Calculated properties

* c-boron nitride, Ni_{B} defect, net magnetization 2 μB (q = -1), 1 μB (q = -2): r2SCAN (remark: this method missed its lab check) trap level Et − Ev (2−/1−) 4.44 eV, trap depth Ec − Et (2−/1−) 0.56 eV
* ordered Ga0.25Al0.75P (P-43m), Ir_{Al} defect, alloy with ordered site occupancies: HSE06 (remark: spin-orbit coupling matters here, and is left out; less sure for a partly filled d or f shell) trap level Et − Ev (1+/2+) 0.32 eV, trap depth Ec − Et (1+/2+) 1.99 eV, trap level Et − Ev (0/1+) 0.89 eV, donor ionization energy (0/1+) 1.42 eV, acceptor ionization energy (1−/0) 1.52 eV, trap depth Ec − Et (1−/0) 0.79 eV
* hexagonal cadmium selenide, Pd_{i} defect: r2SCAN+rVV10 with HSE06 band edges (remark: a lower state may be missing; spin-orbit coupling matters here, and is left out; less sure for a partly filled d or f shell) trap level Et − Ev (0/1+) 0.56 eV, donor ionization energy (0/1+) 1.03 eV
* ordered In0.75Al0.25As (P-43m), Cd_{In} defect, alloy with ordered site occupancies: DD-RSH-CAM (remark: spin-orbit coupling matters here, and is left out; may be too deep; this method missed its lab check) acceptor ionization energy (1−/0) 0.25 eV, trap depth Ec − Et (1−/0) 0.91 eV
* aluminum nitride, V_{Al}-C_{N} complex, overall spin moment 0 μB when the defect charge is 0, 1 μB when it is -1, metastable arrangement when it is 0: HISS (remark: one charge is never the lowest (negative U); the same atoms are lower as another defect; a lower electronic state was found; this method missed its lab check) acceptor ionization energy (1−/0) 0.35 eV, trap depth Ec − Et (1−/0) 6.26 eV
* Pt_i in a-SiCN:H ([H] = 39 at.%), average of the lowest-energy sites of the cells: r2SCAN+rVV10 on r2SCAN geometries (remark: not checked against measurements; the glass is a bond-switching model; charge or spin leaves the guest in some cells; inside a band) trap level Et − Ev (2+/3+) -1.18 eV
* zinc(II) oxide, S_{O}-Li_{Zn} complex, charge-state-specific ground-state geometry: r2SCAN (remark: its two charges lie on unlike sites or axes; one charge would lose its carrier to a band; not checked against measurements) trap level Et − Ev (1−/1+) -0.02 eV, ∂(ε(+1/-1) − E_VBM)/∂P -12 meV/GPa, ∂(E_CBM − ε(+1/-1))/∂P 23 meV/GPa
* free-standing 2H-WSe2 monolayer with Ta at the Se site: dielectric-dependent range-separated hybrid r2SCAN (remark: such values missed their lab check) trap level Et − Ev (0/1+) 1.36 eV, donor ionization energy (0/1+) 1.22 eV, defect level ε(+1/0) with respect to the vacuum level -4.41 eV, acceptor ionization energy (1−/0) 2.23 eV, trap depth Ec − Et (1−/0) 0.35 eV, defect level ε(0/-1) with respect to the vacuum level -3.54 eV